Simulation summary

We ran Boltzmann equation in r2SCAN on orthorhombic ZrSnO4 (zirconium tin oxide) (Cmmm, No. 65) and found that its coherence fraction κ_C/(κ_P + κ_C) at 300 K from r2SCAN BTE calculations is 1.23 %, its max/min LTC anisotropy at 300 K (DFT-r2SCAN + BTE) is 1.62, its lattice thermal conductivity along the least conductive direction at 300 K (BTE, r2SCAN) is 24.24 W/(m·K), its mean phonon Γ/ω at 300 K (r2SCAN BTE) is 1.27 % and its average κ_L (r2SCAN, 300 K) is 29.76 W/(m·K).

We ran r2SCAN+rVV10 on the (010) surface of orthorhombic Dy2TeSe2 (Immm, No. 71) and found that its surface energy per unit area is 0.52 J m⁻².

We ran Boltzmann equation in the hybrid HSE06 on tetragonal MgHg4Te5 (magnesium mercury telluride) (I-4, No. 82) (temperature: 300) and found that its average κ_L at 300 K (HSE06, BTE) is 0.99 W/(m·K), its phonon thermal conductivity κ_ph at 300 K in the direction of poorest heat conduction, calculated with HSE06 is 0.96 W/(m·K), its ratio of maximum to minimum directional lattice thermal conductivity at 300 K from the Boltzmann transport equation with HSE06 is 1.05, its average phonon linewidth as a percentage of frequency at 300 K from a BTE calculation at the HSE06 level is 6.61 % and its coherence fraction κ_C/κ_L at 300 K (HSE06, BTE) is 8.89 %.

We ran r2SCAN on Mg2GaSbO6 (R3) and found that its piezoelectric d coefficient for hydrostatic loading is 0.95 pC/N, its lowest eigenvalue of the piezoelectric strain tensor d_3jk (field along polar axis 3) is -0.4 pC/N, its largest shear piezoelectric strain constant is 6.2 pC/N and its k²_max (thickness-shear mode) is 3.2 %.

When hexagonal Sr3Ir(CN)3 (P6_3/m, No. 176) (temperature: 600, carriers: holes, doping: 19) is calculated with r2SCAN's bands with HSE06's correction to the gap (with spin-orbit coupling), the theoretical band gap in the presence of spin-orbit coupling is 1.58 eV.

When TbInO3 (P63cm) is calculated with HSE06 (remark: 4f levels left out), the theoretical energy band gap is 3.56 eV.

When cubic Os-Sn compound OsSn (P2_13, No. 198) (temperature: 300, mass of: Os, mass: 101.1) is calculated with Boltzmann equation in r2SCAN, with Os's mass set to 101.1, the orientation-averaged phonon thermal conductivity at 300 K from the Boltzmann transport equation using r²SCAN and a modified mass for one element is 4.43 W/(m·K), the largest principal value of the r2SCAN BTE lattice thermal conductivity tensor at 300 K with the mass of one element artificially altered is 4.43 W/(m·K), the κ_lat along the lowest-conductivity axis (T = 300 K, BTE, r²SCAN, mass of one atomic species changed) is 4.43 W/(m·K), the ratio of maximum to minimum directional lattice thermal conductivity at 300 K from the Boltzmann transport equation with r2SCAN and an altered atomic mass for one element is 1.00, the mean phonon thermal conductivity of the isotopically pure crystal at 300 K from the Boltzmann transport equation in r2SCAN, with the mass of one element altered is 4.48 W/(m·K) and the average phonon linewidth-to-frequency ratio at 300 K from the r2SCAN Boltzmann transport equation with the mass of one element modified is 1.20 %.

When La2ReO5 (I4/m) is calculated with r2SCAN+rVV10, the shear elastic modulus is 61 GPa and the Young modulus is 162 GPa.

When MgAl2SiN4 (Pmn21) is calculated with HSE06, the total magnetic moment per atom is 0.00 μ_B/atom.

We ran a calculation of effective masses (r2SCAN on HSE06's structure, without spin-orbit coupling) on trigonal Mg4Nb2O9 (magnesium niobium oxide) (P-3c1, No. 165) and found that its VB1–VB2 splitting at the VBM is 0.00 eV.

We ran r2SCAN on La3Pt4Zn4 (Immm) and found that its E_form is -0.97 eV atom⁻¹.

We ran r2SCAN on the (21-30) surface of Zr6PtBi2 (P-62m) and found that its surface energy per unit area is 1.50 J m⁻².